Computed values

r2SCAN gives monoclinic O5 Se1 Zr1 in C2/c, monoclinic a nearest-neighbour Se–O distance of 1.63 Å and a nearest-neighbour Zr–O distance of 1.98 Å. r2SCAN predicts that Mg8Ni2Ir in C2/m has a nearest-neighbour Mg–Ni distance of 2.62 Å and a nearest-neighbour Mg–Ir distance of 2.68 Å. r2SCAN gives orthorhombic La3 Mg2 Zn1 in Cmmm, orthorhombic a nearest-neighbour La–Zn distance of 3.22 Å and a nearest-neighbour La–Mg distance of 3.39 Å. r2SCAN+rVV10 predicts that monoclinic Cl6 Dy1 Rb3 in P21/c, monoclinic has a nearest-neighbour Dy–Cl distance of 2.63 Å and a nearest-neighbour Rb–Cl distance of 3.16 Å. r2SCAN+rVV10 gives monoclinic Br6 Cs3 K2 Tl1 in C2/m, monoclinic a nearest-neighbour K–Br distance of 3.30 Å, a nearest-neighbour Tl–Br distance of 3.34 Å and a nearest-neighbour Cs–Br distance of 3.56 Å. r2SCAN predicts that Y4MgCu3 in Pmmm has a nearest-neighbour Y–Cu distance of 2.93 Å and a nearest-neighbour Y–Mg distance of 3.08 Å. r2SCAN gives trigonal Cr2 Cs1 Gd1 O8 in P-3m1, trigonal a nearest-neighbour Cr–O distance of 1.60 Å, a nearest-neighbour Gd–O distance of 2.28 Å and a nearest-neighbour Cs–O distance of 3.26 Å. r2SCAN gives hexagonal Sc1 Y3 in P-6m2, hexagonal a nearest-neighbour Y–Sc distance of 3.44 Å and a smallest yttrium–yttrium separation d_min of 3.56 Å. r2SCAN predicts that triclinic Ag2 Al1 F6 Pd1 in P-1, triclinic has a nearest-neighbour Al–F distance of 1.78 Å, a nearest-neighbour Pd–F distance of 2.15 Å and a nearest-neighbour Ag–F distance of 2.37 Å. r2SCAN predicts that monoclinic ordered W0.5Mo0.5 in P21/m, monoclinic has a nearest-neighbour W–Mo distance of 2.73 Å. r2SCAN gives AuGe2 in C2/c a smallest germanium–germanium separation d_min of 2.46 Å and a nearest-neighbour Au–Ge distance of 2.50 Å. r2SCAN predicts that orthorhombic Ra2CmO4 in Pbam, orthorhombic has a minimum Cm–O interatomic distance of 2.10 Å and a nearest-neighbour Ra–O distance of 2.74 Å. r2SCAN gives monoclinic Na4 Se6 Si2 Sn1 in C2, monoclinic a nearest-neighbour Si–Se distance of 2.28 Å, a nearest-neighbour Na–Se distance of 2.96 Å and a nearest-neighbour Sn–Se distance of 3.03 Å. r2SCAN predicts that Sc2NiPtGa4 in Amm2 has a nearest-neighbour Ni–Ga distance of 2.44 Å, a smallest gallium–gallium separation d_min of 2.49 Å, a nearest-neighbour Pt–Ga distance of 2.55 Å, a nearest-neighbour Sc–Ni distance of 2.71 Å and a nearest-neighbour Sc–Pt distance of 2.76 Å. r2SCAN+rVV10 gives NpI2Br2 in P2/m a nearest-neighbour Np–Br distance of 2.85 Å and a nearest-neighbour Np–I distance of 2.89 Å. r2SCAN gives Zn4Ta2O9 in Pbcn a nearest-neighbour Ta–O distance of 1.85 Å and a nearest-neighbour Zn–O distance of 1.98 Å.